Computed values

compound & system & method & remark & result \\
\hline
C-for-Si substitution at the Ti(0001)/Si-terminated CoSi$_2$(111) CSL interface & substituting on the most compressed Si site, one solute atom per 0.86 nm², matched at 7:12 surface cells, rotated by 10.9°, Ti strained by -2.2% and -2.2% & DFT-r2SCAN & not checked against measurements; an idealized interface, with no sites tried inside the Ti; the partner has distorted; the host has moments that may be an artifact; the interface was relaxed in a higher electronic state & E$_{seg}$ vs. substitutional solute in bulk CoSi$_2$ (E$_{seg}$ < 0: segregation favored) -1.56 eV \\
amorphous SiBCN with 8% H (modelled as Si28B24N54C8H10) & one NH3 molecule, at one cell's lowest site, centred 1.83 Å from the nearest atom of the undisturbed glass, closest contact N to Si 1.88 Å & PBE0-D3(BJ) on r2SCAN+rVV10 geometries & not checked against measurements; the glass is a bond-switching model; bonds of the glass change; for the intact gas, which may also react with the glass; counted from a lower form of the glass & E$_{sol}$ (vs. free gas, < 0 if bound) -2.58 eV \\
elemental silicon (Si) & interstitial H atom neighboring Sn at a substitutional site (H$_{i}$–Sn$_{Si}$), charge 0, spin 1/2, about C3v symmetry, nucleus: Si with 4 Si at 2.35 to 2.36 Å, 6.02 Å from the atom with the most spin, mean of 3 alike & r2SCAN on HSE06 geometries & this charge is never the stable one; sensitive to the k-mesh & N↑ − N↓ in the atom's Voronoi cell 0.012 electrons \\
Mn at the Σ9 symmetric tilt GB in bcc Mo with boundary plane (114) and tilt axis [1$\bar{1}$0] & replacing Mo, 4.75 solute atoms per nm² & PBEsol + Landauer transport & the same calculation in r2SCAN missed its lab check on pure metals' clean boundaries; what a magnetic solute adds depends strongly on the functional; the functionals differ on the solute's moment; may not be converged; its magnetic state is unsure & spin-up specific resistance 1.70 fΩ m²; spin-down RA product 1.70 fΩ m² \\
a-SiO$_2$ with a surface OH coverage of 4.1 per nm² & reaction O-H* + Mo(PhEt)2 → O-Mo(PhEt)(PhEt·H)* (Mo(PhEt)2 = bis(ethylbenzene)molybdenum) at a full inhibitor layer of butylphosphonic acid (bound by BuPO3H2 + OH* → PC4H10O3* + H2O; 3.4 per nm²), at a gas pressure of 10 Pa, in a 1.45 nm² simulation cell & transition-state theory on r2SCAN+rVV10 & not checked against measurements; a higher saddle may lie on the way; a spectator ligand has slipped on or left its metal; an unconfirmed saddle; one patch of a glass that a learned potential made; the slab has a lower form; with estimated vibrations & log10 of the pre-exponential factor for the reaction from the adsorbed state in s⁻¹ at 250 °C 12.7 \\
m-hafnium(IV) oxide & Fe at the Hf position (Fe$_{Hf}$), total magnetization (μB): 5 for q = -1, 4 for q = -2 & DD-r2SCAN & the host also self-traps holes; such values missed their lab check & emission bandwidth at 0 K for hole capture by a center of charge -2 0.55 eV \\
AlN(10-10), with one F on each top Al and one H on each top N & etch step *AlF + *NH + HF(g) + HF(g) → *AlF-F + *NH-H + HF(g) (HF splitting its H-F bond over AlF and NH, with a second HF as the proton's relay), 0.93 nm² cell & HSE06-D3(BJ)//r2SCAN+rVV10 & not checked against measurements & activation energy from the adsorbed state 2.27 eV; barrier height relative to the separated reactants 1.35 eV; transition-state energy relative to the adsorbed products 0.43 eV \\
In-Ga-Zn oxide (amorphous, 10:1:1 metal atomic ratio) & O atom (bonded to 4 In; 3.81 Å from the defect) at an O vacancy holding one H (charge +1; as H on metal; the missing O was bonded to 4 In; nearest metals In at 2.1 Å, In at 2.2 Å, In at 2.3 Å, In at 2.6 Å and In at 3.5 Å) & DFT-r2SCAN & not checked against measurements; a learned potential made the glass; without the cell's charged background, about 0.2 eV higher per unit of positive charge; with the core hole its sign may differ & initial-state O 1s core-level binding energy shift relative to the O average in the defect-free film 0.20 eV; initial-state O 1s core-level binding energy shift relative to the same atom in the defect-free structure -0.54 eV \\